First-principles data

cubic Y<sub>2</sub>O<sub>3</sub> (Ia-3), H<sub>i</sub>–Ge<sub>Y</sub>, charge state 0, at the Y site with 6 O neighbors at 2.28 Å by r²SCAN (remark: such values missed their lab check) => initial-state O 1s binding-energy shift from the perfect crystal (one atom 3.6 Å from the defect's centre) 0.05 eV, initial-state O 1s binding-energy shift from the perfect crystal (mean over 2 atoms 4.0 Å from the defect's centre) -0.11 eV